N₆WZr₃ [R3, rhombohedral] by r²SCAN => calculated E_gap 1.66 eV
BHf₂N [Cmcm, orthorhombic] by r²SCAN => ρ 12.92 g cm⁻³, energy relative to competing phases 62 meV per atom, E_coh 7.32 eV per atom, Fermi-level density of states 0.23 per eV per atom
Sc2MgIr3 [Cmmm] by r²SCAN => ρ 12.00 g cm⁻³, energy relative to competing phases 0 meV per atom, E_coh 6.09 eV per atom, Fermi-level density of states 0.31 per eV per atom
Ag₂₄O₃₂RuSb₇ [P1, triclinic] by r²SCAN => E_f -0.74 eV per atom